Calculated properties

gaseous GeMe(CF3), name: methyl(trifluoromethyl)germanium | G0W0@ωB97X-D3(BJ)//ωB97X-D3(BJ) (remark: not checked against measurements) | ionisation energy of occupied level 11, counted from the highest, degenerate levels grouped: 22.8 eV | ionisation energy of occupied level 12, counted from the highest, degenerate levels grouped: 23.0 eV | ionisation energy of occupied level 13, counted from the highest, degenerate levels grouped: 37.5 eV | ionisation energy of occupied level 14, counted from the highest, degenerate levels grouped: 39.8 eV
gaseous GeCl3(SMe), name: trichloro(methanethiolato)germane | G0W0@ωB97X-D3(BJ)//ωB97X-D3(BJ) (remark: not checked against measurements) | ionisation energy of occupied level 11, counted from the highest, degenerate levels grouped: 21.4 eV | ionisation energy of occupied level 12, counted from the highest, degenerate levels grouped: 24.9 eV | ionisation energy of occupied level 13, counted from the highest, degenerate levels grouped: 25.2 eV | ionisation energy of occupied level 14, counted from the highest, degenerate levels grouped: 26.4 eV